DFT results

r²SCAN with HSE06's shift run on amorphous Sb47Te40Se13 (remark: a learned potential made the glass) finished: refractive index at 1550 nm = 5.109
r²SCAN+rVV10 run on As-Se-Ga glass (39 at.% Se and 16 at.% Ga, balance As) (remark: a learned potential made the glass) finished: density = 4.680 g/cm³, Young's modulus = 25.5 GPa, mean coordination = 2.93, mean bond length = 2.454 Å, formation energy = -0.187 eV/atom
r²SCAN with HSE06's shift run on As-Te-Ge glass (34 at.% Te and 24 at.% Ge, balance As) (remark: a learned potential made the glass; this method failed a lab check: Tauc gap, between like materials) finished: calculated Tauc gap = 0.593 eV
r²SCAN+rVV10 run on amorphous (SnO₂)₀.₇₂₈(Ga₂O₃)₀.₁₅₆(ZnO)₀.₁₁₆ (remark: a learned potential made the glass) finished: density = 6.202 g/cm³, Young's modulus = 123 GPa, mean coordination of the cations = 5.41, mean bond length = 2.022 Å, formation energy = -1.79 eV/atom
r²SCAN with HSE06's shift run on SiMgON glass (24.9 at.% Si, 18.8 at.% Mg, 32.1 at.% O and 24.2 at.% N) (remark: a learned potential made the glass) finished: calculated Tauc gap = 4.91 eV, refractive index at 633 nm = 1.772
r²SCAN with HSE06's shift run on amorphous Zn63Hf30Sn7 oxide (remark: a learned potential made the glass) finished: refractive index at 633 nm = 2.047
DFT (r2SCAN) run on Ge-Si-O glass (cation ratio Ge:Si = 70:30) (remark: a learned potential made the glass) finished: static dielectric constant = 5.30
r²SCAN with HSE06's shift run on Te-As-Sb glass (33 at.% As and 12 at.% Sb, balance Te) (remark: a learned potential made the glass; this method failed a lab check: Tauc gap, between like materials) finished: calculated Tauc gap = 0.632 eV
r²SCAN with HSE06's shift run on hafnium lanthanum oxide glass (Hf0.63La0.37O1.815) (remark: a learned potential made the glass) finished: calculated Tauc gap = 5.49 eV, refractive index at 633 nm = 2.070
DFT (r2SCAN) run on amorphous Ni62P25B13 (remark: a learned potential made the glass) finished: density = 7.026 g/cm³, mean coordination = 10.2, mean bond length = 2.371 Å, formation energy = -0.315 eV/atom
DFT (r2SCAN) run on SiCaLaON glass (23.3 at.% Si, 15.8 at.% Ca, 4.8 at.% La, 29.2 at.% O and 26.9 at.% N) (remark: a learned potential made the glass) finished: static dielectric constant = 12.1
DFT (r2SCAN) run on Te-As-Ge glass (22 at.% As and 15 at.% Ge, balance Te) (remark: a learned potential made the glass) finished: static dielectric constant = 21.9